* Ir(cyclo[CH2CHCHCHCHCH])(ads) on iridium (100): RPBE//rev-vdW-DF2 (remark: the same calculation in rev-vdW-DF2 missed its lab check) formation energy (against Ir(s), CH4(g) and H2(g)) 6.33 eV